HSE06 run on Ca2CuF8Pb (P-1, triclinic) finished: calculated minimum vertical gap between the valence and conduction bands = 4.03 eV, calculated fundamental gap including spin–orbit effects = 3.91 eV
r2SCAN run on ScTiCu4ZnAl (P4/mmm) finished: ρλ product along the least favorable axis = 15.8 ×10⁻¹⁶ Ω m²
r2SCAN run on Hf5TiN5 (C2/m) finished: electronic density of states at the Fermi level N(E_F) = 0.34 per eV per atom
r2SCAN run on InPdPt2 (P2_1/m, monoclinic) finished: electric field gradient V_zz at Pd = 5.73 ×10²¹ V/m², electric field gradient asymmetry η at the palladium nucleus = 0.27, modulus of the palladium nuclear quadrupole coupling e²Qq/h = 91.5 MHz, position of the highest-frequency peak in the palladium NQR spectrum = 27.0 MHz, electric field gradient V_zz at In = 5.71 ×10²¹ V/m², electric field gradient asymmetry η at the indium nucleus = 0.23
r2SCAN run on Sc4FeAu3 (P4/mmm) finished: imaginary part of the interband dielectric function at 3 eV = 8.1, imaginary part of the interband dielectric function at 5 eV = 7.5
r2SCAN run on AlSr2Zn3 (Fmmm, orthorhombic) finished: imaginary part of the interband dielectric function at 3 eV = 5.3, imaginary part of the interband dielectric function at 5 eV = 3.6
r2SCAN run on CaNiCuAl (R3m) finished: imaginary part of the interband dielectric function at 3 eV = 6.0, imaginary part of the interband dielectric function at 5 eV = 4.7
r2SCAN run on CrIrMnSi (F-43m, cubic) finished: shortest Cr–Mn distance = 2.55 Å, shortest Cr–Si distance = 2.55 Å, shortest Mn–Ir distance = 2.55 Å